Computed values

C7H5BrO2 (space group C2/c) | r2SCAN+rVV10 | electrons per atom (filled shells, C 2p): 2.7 | band centre from the valence band top (filled shells, C 2p): -4.69 eV | electrons per atom (filled shells, H 1s): 0.6 | band centre from the valence band top (filled shells, H 1s): -5.85 eV | electrons per atom (filled shells, O 2p): 4.7 | band centre from the valence band top (filled shells, O 2p): -4.24 eV
Y2Ni2Sn (space group Immm) | r2SCAN meta-GGA | electrons per atom (filled shells, Sn 5p): 3.2 | band centre from the Fermi level (filled shells, Sn 5p): -2.91 eV
NiPd6In (space group P4/mmm) | r2SCAN meta-GGA | electrons per atom (filled shells, Ni 3d): 8.6 | band centre from the Fermi level (filled shells, Ni 3d): -2.27 eV | electrons per atom (filled shells, Pd 4d): 9.3 | band centre from the Fermi level (filled shells, Pd 4d): -2.68 eV | electrons per atom (filled shells, In 5s): 1.1 | band centre from the Fermi level (filled shells, In 5s): -6.26 eV
C8H8F6N2O4S2 (space group Cc) | r2SCAN+rVV10 | electrons per atom (filled shells, N 2p): 3.0 | band centre from the valence band top (filled shells, N 2p): -5.57 eV | electrons per atom (filled shells, S 3p): 1.7 | band centre from the valence band top (filled shells, S 3p): -6.83 eV | electrons per atom (filled shells, F 2p): 5.1 | band centre from the valence band top (filled shells, F 2p): -6.03 eV
Fr$_{3}$WF$_{7}$ (space group P4/mbm, #127) | r2SCAN+U | electrons per atom (filled shells, W 5d): 3.3 | band centre from the valence band top (filled shells, W 5d): -3.97 eV | electrons per atom (filled shells, F 2p): 5.7 | band centre from the valence band top (filled shells, F 2p): -4.55 eV
Ir4Al (space group I4/m) | r2SCAN meta-GGA | electrons per atom (filled shells, Ir 5d): 7.9 | band centre from the Fermi level (filled shells, Ir 5d): -3.70 eV | electrons per atom (filled shells, Al 3p): 2.3 | band centre from the Fermi level (filled shells, Al 3p): -4.94 eV
LaPd$_{4}$S$_{2}$ (space group P4$_{2}$/mnm, #136) | r2SCAN meta-GGA | electrons per atom (filled shells, La 5d): 2.0 | band centre from the Fermi level (filled shells, La 5d): -3.63 eV | electrons per atom (filled shells, La 4f): 0.2 | band centre from the Fermi level (filled shells, La 4f): -2.07 eV | electrons per atom (filled shells, Pd 4d): 9.3 | band centre from the Fermi level (filled shells, Pd 4d): -2.82 eV
CuGa (space group Pnma) | r2SCAN meta-GGA | electrons per atom (filled shells, Cu 3d): 9.7 | band centre from the Fermi level (filled shells, Cu 3d): -3.59 eV | electrons per atom (filled shells, Ga 4s): 1.2 | band centre from the Fermi level (filled shells, Ga 4s): -6.40 eV | electrons per atom (filled shells, Ga 4p): 2.3 | band centre from the Fermi level (filled shells, Ga 4p): -4.04 eV